First-principles data

| crystal | system | method | remark | γ_surf (mean of both faces) [J/m2] | E − E(bulk monoclinic P21/c) [meV per cation] | absolute vacuum-level difference between the two surfaces [eV] |
|---|---|---|---|---|---|---|
| antipolar o-Hf0.5Zr0.5O2 (010) film (Pbca, freestanding, 4 cation layers thick) | indexed on a 10.0 × 5.2 × 5.1 Å cell, Hf and Zr in alternate planes, bare | r2SCAN on r2SCAN+rVV10 geometries | not checked against measurements; it may have no barrier to the lower form; only metastable | 1.79 | 749.0 | 0.01 |